Computed values

[harmonic transition-state theory on RPBE//rev-vdW-DF2] cyclo[CCH2CH2CHCHCH2CH2CH]* + * → cyclo[CCH2CH2CHCHCH2CHCH]* + H* over Rh(100): log10 kf(200 °C) in s⁻¹ = 11.7, log10 kf(300 °C) in s⁻¹ = 11.9, log10 kf(400 °C) in s⁻¹ = 12.0, log10 of the reverse rate constant in s⁻¹ at 300 °C, per site at unit coverages = 6.9
[harmonic transition-state theory on RPBE//rev-vdW-DF2] reaction Ru(dmbd)(CO)3* → Ru(dmbd)(CO)2* + CO* on Al/Ru-terminated RuAl(110), dmbd: 2,3-dimethylbutadiene: log10 kf(200 °C) in s⁻¹ = 13.0, log10 kf(300 °C) in s⁻¹ = 13.0, log10 kf(400 °C) in s⁻¹ = 13.0, log10 of the reverse rate constant in s⁻¹ at 300 °C, per site at unit coverages = -2.4, log10 of the fraction of gas-phase collisions with the surface that lead to reaction at 300 °C = -3.6
[harmonic transition-state theory on RPBE//rev-vdW-DF2] the reaction chd* → cyclo[CH2CHCHCHCHCH]* + H* on Ru(0001) precovered with 1.9 (MeCp) per nm², 1.59 nm² cell, chd: 1,3-cyclohexadiene (remark: may be too fast, as any rise to the separated fragments isn't counted): log10 kf(200 °C) in s⁻¹ = 11.2, log10 kf(300 °C) in s⁻¹ = 11.5, log10 kf(400 °C) in s⁻¹ = 11.7
[harmonic transition-state theory on r²SCAN+rVV10//rev-vdW-DF2] CHCCCO(ads) → CHCC(ads) + CO(ads) on Ir(100) (remark: the same calculation in rev-vdW-DF2 missed its lab check on barriers): log10 kf(200 °C) in s⁻¹ = 8.9, log10 kf(300 °C) in s⁻¹ = 9.7, log10 kf(400 °C) in s⁻¹ = 10.3, log10 of the reverse rate constant in s⁻¹ at 300 °C, per site at unit coverages = 2.1
[harmonic transition-state theory on rev-vdW-DF2] Zn(C2H5)2* → Zn(C2H5)* + C2H5* on Mo(110) precovered with 8.0 Cl atoms/nm², 1.12 nm² cell (remark: this method missed its lab check on clean surfaces' barriers; the layer rearranges into a higher form than its reference, and a lower one may exist; the saddle has no imaginary mode on a rigid slab; may be too fast, as any rise to the separated fragments isn't counted): log10 kf(200 °C) in s⁻¹ = 10.1, log10 kf(300 °C) in s⁻¹ = 10.6, log10 kf(400 °C) in s⁻¹ = 11.0
[harmonic transition-state theory on rev-vdW-DF2] reaction Al(CH3CH(CH2)CH3)3* → Al(CH3CH(CH2)CH3)2* + CH3CH(CH2)CH3* on Al/Ni-terminated NiAl(110) precovered with 1.2 acac per nm², 1.64 nm² cell, acac: acetylacetonate (remark: this method missed its lab check on clean surfaces' barriers; the saddle has no imaginary mode on a rigid slab; may be too fast, as any rise to the separated fragments isn't counted): log10 kf(200 °C) in s⁻¹ = 10.5, log10 kf(300 °C) in s⁻¹ = 10.9, log10 kf(400 °C) in s⁻¹ = 11.2, log10 of the reactive sticking coefficient at 300 °C, neglecting site blocking by the layer = 0.0
[harmonic transition-state theory on optB88-vdW//rev-vdW-DF2] HCl* → Cl* + H* on Si-terminated NiSi2(111) with 5.2 Cl/nm² preadsorbed, 1.15 nm² cell (remark: the same calculation in rev-vdW-DF2 missed its lab check on clean surfaces' barriers): log10 kf(200 °C) in s⁻¹ = 8.5, log10 kf(300 °C) in s⁻¹ = 9.2, log10 kf(400 °C) in s⁻¹ = 9.6, log10 of the reverse rate constant in s⁻¹ at 300 °C, per site at unit coverages = 2.0
[harmonic transition-state theory on RPBE//rev-vdW-DF2] the reaction AlH(CH3)* → Al(CH3)* + H* on Al/Cu-terminated θ-CuAl2(101): log10 kf(200 °C) in s⁻¹ = 10.7, log10 kf(300 °C) in s⁻¹ = 11.1, log10 kf(400 °C) in s⁻¹ = 11.5, log10 of the reverse rate constant in s⁻¹ at 300 °C, per site at unit coverages = 9.0